{"compound": "α-GaN", "system": "gallium vacancy neighboring substitutional manganese on the gallium site (V_{Ga}–Mn_{Ga}), charge -3, spin 2, about Cs symmetry, nucleus: Mn with 4 N at 1.83 to 2.07 Å, part of the defect and with the most spin", "method": "HSE06", "remark": "transition-metal guests' couplings missed their lab check; may be spin-contaminated; the orbital term is left out, and may be large", "⁵⁵Mn isotropic hyperfine coupling constant [MHz]": -105, "uniaxial hyperfine parameter b of manganese-55 (defined by A∥ = a + 2b) [MHz]": -19.1}